Computed values

Pt-Cu-Ni compound Pt$_{2}$Cu$_{5}$Ni in I4/mmm, under biaxial strain of +2% in the (100) plane by HSE06 hybrid DFT -> computed electronic band gap 0.0 eV
Zr-Cu-Ag compound ZrCuAg$_{2}$ in I4/mmm by HSE06 hybrid DFT -> cell volume per atom 17 Å³ per atom
hawleyite (cadmium(II) sulfide), (110) plane strained biaxially by +1%, remaining dimensions unchanged by r2SCAN-L -> strain energy 1.608 meV per atom, mean biaxial stress (tension positive) 1.276 GPa
Ga2Al5P4Bi3 in R3m by r2SCAN meta-GGA -> electronic DOS in a window of about ±0.4 eV centered on the Fermi energy 0.082 states/eV per atom